{"compound": "B1 Pr9 V4", "space_group": "P63/mmc, no. 194", "method": "PBE", "heat of formation [eV per atom]": 0.29}
{"compound": "Hf1 Ru1 Si1", "space_group": "F-43m, no. 216", "method": "r²SCAN", "heat of formation [eV per atom]": -0.44}
{"compound": "Na2 O3 Ti1", "space_group": "Immm, no. 71", "method": "PBEsol", "heat of formation [eV per atom]": -2.38, "measured": "Na2 O3 Ti1 (phase not stated): formation enthalpy -1591.2 kJ/mol (298 K)"}
{"compound": "Al1 P3 Sb2", "space_group": "P3m1, no. 156", "method": "r²SCAN+rVV10", "remark": "doubtful: it includes the strain energy of another functional's geometry", "heat of formation [eV per atom]": 0.02}